{"formula": "Li8Cu", "sg": "I4/mmm", "case": "-2% biaxial strain parallel to (100)", "xc": "PET-OMat-S (machine-learned potential)", "energy difference ΔE with respect to the unstrained lattice [meV/atom]": 1.530, "direction-averaged in-plane stress σ_ip (positive for tension) [GPa]": -0.702}
{"formula": "tetragonal copper cadmium germanium selenide", "case": "-2% biaxial strain parallel to (001)", "xc": "PBEsol", "energy difference ΔE with respect to the unstrained lattice [meV/atom]": 4.407}
{"formula": "Bi5SbS4Te5", "sg": "P3m1", "case": "+2% biaxial strain parallel to (0001)", "xc": "PET-OMat-S+D3(BJ) (machine-learned potential)", "energy difference ΔE with respect to the unstrained lattice [meV/atom]": 5.126, "direction-averaged in-plane stress σ_ip (positive for tension) [GPa]": 1.346}
{"formula": "Y3Pd2In3", "sg": "P-62m", "case": "-1.6% biaxial strain parallel to (0001)", "xc": "HSEsol", "remark": "doubtful", "energy difference ΔE with respect to the unstrained lattice [meV/atom]": 4.823}
{"formula": "Fr3KBr4", "sg": "Cmmm", "case": "-1.5% strain applied along the [010] axis", "xc": "r2SCAN", "energy difference ΔE with respect to the unstrained lattice [meV/atom]": 1.173, "uniaxial stress (tension positive) [GPa]": -0.485}
{"formula": "BaSbAs", "sg": "P21/m", "case": "+0.5% uniaxial strain along [001]", "xc": "PBEsol", "energy difference ΔE with respect to the unstrained lattice [meV/atom]": 0.101, "uniaxial stress (tension positive) [GPa]": 0.229}
{"formula": "RuRh2In3", "sg": "I4/mmm", "case": "+0.75% biaxial strain parallel to (001)", "xc": "PET-MAD-S 1.6 (machine-learned potential)", "energy difference ΔE with respect to the unstrained lattice [meV/atom]": 1.418, "direction-averaged in-plane stress σ_ip (positive for tension) [GPa]": 1.844}
{"formula": "B5Al3PSb7", "sg": "Pmm2", "case": "-0.8% strain applied along the [100] axis", "xc": "MACE-MPA-0 (machine-learned potential)", "energy difference ΔE with respect to the unstrained lattice [meV/atom]": 0.385, "uniaxial stress (tension positive) [GPa]": -0.735}
{"formula": "C12H8AuN5O3", "sg": "C2", "case": "ε_biax = +1.5% in the (001) plane, all other strains zero", "xc": "r²SCAN+D4+SOC", "energy difference ΔE with respect to the unstrained lattice [meV/atom]": 0.606, "direction-averaged in-plane stress σ_ip (positive for tension) [GPa]": 0.546}
{"formula": "RhC6N6H3", "sg": "P-31m", "case": "+1.2% biaxial strain parallel to (0001)", "xc": "PET-OMat-S (machine-learned potential)", "energy difference ΔE with respect to the unstrained lattice [meV/atom]": 0.258, "direction-averaged in-plane stress σ_ip (positive for tension) [GPa]": 0.230}
{"formula": "Cr2C (dichromium carbide)", "sg": "Fddd", "case": "-1.5% biaxial strain parallel to (001)", "xc": "MACE-MPA-0 (machine-learned potential)", "energy difference ΔE with respect to the unstrained lattice [meV/atom]": 9.244, "direction-averaged in-plane stress σ_ip (positive for tension) [GPa]": -11.80}
{"formula": "SnGe3O8", "sg": "C2/m", "case": "-2% uniaxial strain along [100]", "xc": "PET-OMAD-S+D3(BJ) (machine-learned potential)", "energy difference ΔE with respect to the unstrained lattice [meV/atom]": 2.305, "uniaxial stress (tension positive) [GPa]": -3.618}